Simulation summary

Calculations on Ga on Al's site next to interstitial H in wurtzite AlN (space group P63mc) (charge +1, atom: Ga with 4 N at 1.93 to 1.95 Å, part of the defect) with PBEsol ΔSCF on r²SCAN geometries (remark: such values missed their lab check, which had only other elements) yield a Ga 2p binding energy minus that of gallium substituting for aluminum in charge state 0 of 0.48 eV.
With RPBE on rescaled r²SCAN geometries, we obtain for the N interstitial in Ni1 Si1 (space group Pnma, orthorhombic) (N2 partial pressure of 1 bar, provided no compound precipitates) (remark: not checked against measurements) a common logarithm of the equilibrium N-to-host atom ratio in solid solution at 100 °C of -35.2, a common logarithm of the equilibrium N-to-host atom ratio in solid solution at 400 °C of -21.7 and a common logarithm of the equilibrium N-to-host atom ratio in solid solution at 800 °C of -15.4.
Calculations on the reaction MoCl5 → MoCl4* + Cl* (dissociative adsorption) on pristine Mo(110) surface (periodic surface cell, 1.12 nm²) with r²SCAN+rVV10 (remark: other bonds change too) yield a ZPE(product) − ZPE(separated reactants) of 0.01 eV.
With RPBE//r²SCAN+rVV10, we obtain for the etch step (*Ge)(*GeH)2GeH + H2O(g) + H2O(g) → (*Ge)(*GeH)2Ge(OH) + H2(g) + H2O(g) (H2O replacing H, with a second H2O as the proton's relay) on hydrogen-terminated germanium (110) with one Ge-H bond per top-layer atom (supercell cross-section 1.36 nm²) (remark: not checked against measurements) an energy of co-adsorption of both molecules prior to reaction (exothermic negative) of -0.13 eV, an energy of the separated products relative to the separated reactants of 0.10 eV, an E(adsorbed products) − E(separated reactants) of 0.01 eV and a ΔE_des for removal of both gas-phase products of 0.09 eV.
Calculations on Al on the Cu site in Al3 Cu2 (space group P-3m1, trigonal) with PBEsol + dilute-defect thermodynamics with r²SCAN vibrations (remark: not checked against measurements) yield a base-10 logarithm of the equilibrium number of defects per lattice site at 400 °C in the stoichiometric compound of -8.8, a log10 of the equilibrium defect concentration per lattice site at 400 °C with 0.2 at.% excess Al of -8.7 and a log10 of the equilibrium defect concentration per lattice site at 400 °C with 0.2 at.% excess Cu of -8.8.
With RPBE-D3//r²SCAN+rVV10, we obtain for NF3 on the hydroxylated (-111) facet of monoclinic-phase HfO2 bearing both terminal (2.3 nm⁻²) and bridging (2.3 nm⁻²) OH (molecular adsorption, coverage 0.76 nm⁻²) (remark: not checked against measurements; at best metastable, as a reacted form is lower in r2SCAN+rVV10) an E_slab+ads − E_slab − E_ads,free of -0.17 eV.
With r²SCAN+rVV10, we obtain for N-doped 180° (010) domain wall (N on the O site) in the polar orthorhombic Pca2_1 phase of HfO2 (with the tetragonal pattern reversed and the polar layers in register, which is locally Pbca, charge -1, defect at (0.25, 0.25, 0.25) of the non-polar parent's cell, 4-fold O site, one defect per 53 Å² of wall, wall moving with oxygen staying in its cation tetrahedron) (remark: not checked against measurements; uncorrected for its images' field, which can attract the wall) an easier-direction activation barrier for a domain-wall step across the defect of 2.297 eV, a ΔE‡ of the domain-wall step through the defect, harder direction of 2.307 eV, an overall DW propagation barrier across the defect site (easier direction) of 2.302 eV and an overall activation energy for the domain wall to cross the defect, harder direction of 2.307 eV.
With dielectric-dependent range-separated hybrid r²SCAN, we obtain for vacancy–substitutional complex V_Se–Hf_W in a freestanding 2H-WSe2 sheet a most stable charge state for EF at midgap of -1 e, a highest thermodynamically stable charge state of 1 e and a lowest thermodynamically stable charge state of -2 e.
Calculations on the reaction O-H* + HfCl4 → O-HfCl3* + HCl at a full inhibitor layer of aniline (bound by aniline + OH* → C6H6N* + H2O; 2.7 per nm²), less one molecule per cell, on a-TiO2 with an OH site density of 4.1 sites/nm² (cell footprint 1.46 nm², gas pressure set to 10 Pa) with transition-state theory on HSE06-D3(BJ)//r²SCAN+rVV10 (remark: not checked against measurements; one patch of a glass that a learned potential made; with estimated vibrations) yield a log10 of net reaction events per site per second at 150 °C, disregarding competing reactions of 0.8, a log10 of net reaction events per site per second at 250 °C, disregarding competing reactions of 3.3 and a log10 of net reaction events per site per second at 350 °C, disregarding competing reactions of 4.0.
Calculations on tin-doped wurtzite ZnO (4.17% of the cation sites) with 4.17% compensating cation vacancies (fully relaxed Zn44Sn2O48 supercell, one special quasi-random structure) with HSE06 (remark: not checked against measurements) yield an ε11^S (static, ⊥ c) of 8.44 and an ε∥(0) for E ∥ c at fixed strain of 10.04.
With r2SCAN, we obtain for N_O in a-Al2O3 between ruthenium electrodes with (0001) surfaces (distance to the outermost electrode plane 8.4 Å, interface 1, in am-Al2O3, coordination 3 Al, sheet density 10.5×10¹³ cm⁻²) (remark: one site in one model; includes a wider rearrangement of the stack; a lone defect's would differ; not checked against measurements) a formation energy at the Fermi energy of the electrode, using N2 and O2 molecules as chemical potential references of 3.37 eV.
With ωB97X-D3(BJ), we obtain for gaseous SH(NEtMe)⁻ (doublet, in loosely held pieces, anion of: (ethylmethylamido)hydridosulfur) a Hirshfeld charge q(S) of -0.76 e and a Hirshfeld spin density on S of 0.02.
With r2SCAN, we obtain for wurtzite AlN doped with 8.33% In on the cation sites (uniform switching path through layered-hexagonal, (0001) film, ε_biax = -2%, one quasirandom Al44In4N48 cell) (remark: not checked against measurements) a ΔEsw (switching barrier) of 640.0 meV per formula unit, an energy of the polarization-reversed state with respect to the starting state, for a fixed dopant arrangement of 0.1 meV per formula unit and a c-axis spontaneous polarization, half the polarization change on switching of 141.8 μC/cm².
Calculations on the lithium–ruthenium neutral-atom pair in isolation (different orbitals for different spins, lowest state found) with scalar-relativistic r²SCAN (remark: spin-contaminated, so the true ground state's may differ) yield a net number of unpaired electrons at 1.4 Å of 1.
With transition-state theory with Eckart tunneling on PBE0-D3(BJ)//ωB97X-D3(BJ), we obtain for the abstraction reaction CuCl(g) + SiCl3(g) → Cu(g) + SiCl4(g) (remark: not checked against measurements; in ωB97M-V at 300 °C it's limited by collisions, so only an upper bound; overstated, as the saddle lies below the reactants) a log₁₀ of the second-order rate constant (cm³ molecule⁻¹ s⁻¹) in the infinite-pressure limit at 100 °C of -9.5, a log₁₀ of the second-order rate constant (cm³ molecule⁻¹ s⁻¹) in the infinite-pressure limit at 200 °C of -9.5, a log₁₀ of the second-order rate constant (cm³ molecule⁻¹ s⁻¹) in the infinite-pressure limit at 300 °C of -9.5 and a log₁₀ of the second-order rate constant (cm³ molecule⁻¹ s⁻¹) in the infinite-pressure limit at 400 °C of -9.5.
With RPBE//rev-vdW-DF2, we obtain for the elementary step HCOOH* → HCOO* + H* over Ru(0001) in the presence of 1.3 adsorbed PhEt molecules per nm² (1.59 nm² cell, PhEt: ethylbenzene) an ETS − EIS, with the adsorbed reactant as initial state of 0.33 eV and an activation energy of the reverse reaction from the separately adsorbed products of 1.29 eV.
Calculations on the reaction N-H* + PCl3 → N-PCl2* + HCl on NH2/OH/NH-terminated amorphous Si2N2O (1.7, 3.4 and 3.4 groups/nm², respectively) (simulation cell cross-section 1.18 nm²) with HSE06-D3(BJ)//r²SCAN+rVV10 (remark: not checked against measurements; its edge-sharing tetrahedra may be unusually reactive; one patch of a glass that a learned potential made; the slab has a lower form) yield an energy of the separated products relative to the separated reactants of -0.34 eV.
With ωB97M-V//ωB97X-D3(BJ), we obtain for gaseous Fe(C2H4)(CO)3⁺ (quartet, cation of: tricarbonyl(ethylene)iron) (remark: a ground state's spin is unsure) a ΔEel(quartet → doublet) of 0.28 eV.
Calculations on an In atom (bonded to 6 O; 3.18 Å from the defect) at interstitial H (charge -1; as H on metal; nearest metals Zn at 1.6 Å, Zn at 1.7 Å, In at 3.2 Å, In at 3.4 Å and Zn at 3.4 Å) in low-density amorphous InGaZnO4 (5.53 g/cm³) with LAK on r²SCAN geometries (remark: such values missed their lab check, which had only other elements; a learned potential made the glass; usually not the lowest form at this charge) yield a ¹¹⁵In NMR quadrupolar coupling parameter C_Q of 265 MHz.
Calculations on an In atom (with a share of the trapped electrons; neighbours O at 2.06, 2.15 and 2.17 Å; nearest metal In at 2.78 Å; 2.25 Å from the defect) at interstitial H (charge -1; as a hydroxyl; nearest metals In at 2.3 Å, In at 2.7 Å, Zn at 2.8 Å, In at 2.8 Å and Zn at 3.0 Å) in amorphous In-Zn oxide (In:Zn = 1:1) with r2SCAN (remark: a learned potential made the glass; it may ionize in a larger cell; metals trap two of the electrons, and in HSE06 such forms are almost never as stable as charge +1; includes a lasting rearrangement of the glass) yield a change in atomic-sphere s occupancy Δns (same atom, with the defect minus without) of 0.23.
With RPBE-D3//r²SCAN+rVV10, we obtain for NO adsorbed on β-Si3N4(0001) with 6.0 NH2 and 6.0 NH per nm² (coverage 0.67 per nm², intact) (remark: not checked against measurements) an E_slab+ads − E_slab − E_ads,free of -0.18 eV.
Calculations on EtOH adsorbed on Si(111), with one Cl on each top Si atom (molecular adsorption, coverage 0.87 nm⁻²) with r²SCAN+rVV10 yield a shortest nonbonded distance from H of the adsorbed species to Cl of the substrate surface of 2.60 angstrom.
Calculations on an N atom (bonded to 2 C and Zr, and to Rh of the surface; one of 3 alike) of intact adsorbed ZrCp(NMe2)3 on adsorbate-free Rh(111) (adsorbate coverage of 1.01 per nm²) with RPBE ΔSCF on r²SCAN+rVV10 geometries (remark: not checked against measurements) yield a N 1s XPS chemical shift vs. N bonded to 2 C and Zr in gas-phase CpZr[N(CH3)2]3 (adsorbate-free surface work function added) of 0.83 eV.
Calculations on electron attachment to an isolated SiCl3(NiPr2) molecule with dissociation into neutral SiCl3 and the NiPr2⁻ anion with r²SCAN-D4//ωB97X-D3(BJ) (remark: not checked against measurements) yield a 0 K thermochemical threshold energy of 3.04 eV.
Calculations on Sb at the In position in zinc blende InP (each chemical potential set to the energy per atom of the pure element) with r²SCAN+rVV10 with HSE06 band edges (remark: not checked against measurements) yield a defect formation energy E^f for a mid-gap Fermi level of 2.01 eV and a stable charge state q at midgap EF of 2 e.
With HSE06, we obtain for C at the B position in cubic BN (charge 0, spin 1/2, about C3v symmetry, nucleus: N with 3 B at 1.49 Å, 2.04 Å from the atom with the most spin) (remark: this charge is never the stable one) a ¹⁴N isotropic hyperfine coupling constant of 78.6 MHz, a dipolar hyperfine coupling T of ¹⁴N (A∥ = A_iso + 2T) of 10.8 MHz, a ¹⁴N quadrupole coupling constant e²qQ/h of -1.46 MHz, an electric field gradient asymmetry parameter of 0.00, a spin density integrated over the atom's Voronoi cell of 0.194 electrons and an integrated s spin density inside the atomic PAW sphere of 0.027 electrons.
Calculations on Ga at the W position in 2H-WS2 with DD-RSH-CAM (remark: this method missed its lab check) yield a lowest stable defect charge state of -2 e.
Calculations on the gas-phase reaction Zr(NH2)(NMe2)3 → Zr(NH2)(NMe2)2 + NMe2 with a collision-limit estimate on ωB97M-V//PBE0-D3(BJ) (remark: not checked against measurements) yield a log10(k∞,max/s⁻¹) at 200 °C of -21.0, a log10(k∞,max/s⁻¹) at 300 °C of -14.0 and a log10(k∞,max/s⁻¹) at 400 °C of -9.2.
With r²SCAN on a learned potential's geometries, we obtain for one fluorine atom introduced into the amorphous MoN structure (averaged over structural models) (remark: a learned potential made the glass; too high, as those sites weren't relaxed in DFT) a median energy of its other sites above the most stable of 2.81 eV.
Calculations on the rubidium–gold neutral-atom pair in isolation (different orbitals for different spins, lowest state found) with scalar-relativistic r²SCAN yield a net number of unpaired electrons at 0.9 Å of 0.00, a net number of unpaired electrons at 1 Å of 0.00, a net number of unpaired electrons at 1.1 Å of 0.00, a net number of unpaired electrons at 1.2 Å of 0.00, a net number of unpaired electrons at 1.3 Å of 0.00 and a net number of unpaired electrons at 1.4 Å of 0.00.
Calculations on tin-doped wurtzite Zn0.67Mg0.33O (2.08% of the cation sites) with 2.08% compensating cation vacancies (single-domain, fully relaxed Zn30Mg16SnO48 supercell, one special quasi-random structure) with LDA (remark: the same calculation in r2SCAN+rVV10 missed its lab check; linear only in small strains; functionals disagree widely) yield a piezoelectric strain coefficient d33,f of a laterally clamped film, along c of 29.28 pm/V.
Calculations on an O atom (bonded to 3 In and 1 Zn; 3.51 Å from the defect) at an O vacancy holding one H (charge -1; as H on metal; the missing O was bonded to 4 In; nearest metals In at 1.7 Å, In at 1.9 Å, In at 2.2 Å, In at 3.1 Å and In at 3.7 Å) in amorphous In-Ga-Zn oxide (In:Ga:Zn = 10:1:1) with r2SCAN (remark: not checked against measurements; a learned potential made the glass; it may ionize in a larger cell; metals trap two of the electrons, and in HSE06 such forms are almost never as stable as charge +1; without the cell's charged background, about 0.2 eV higher per unit of positive charge; with the core hole its sign may differ) yield an O 1s XPS binding energy shift (initial-state approximation) referenced to the mean of all O sites in the defect-free film of 0.26 eV and an O 1s BE shift (initial state only, same atom, defective minus pristine) of 0.09 eV.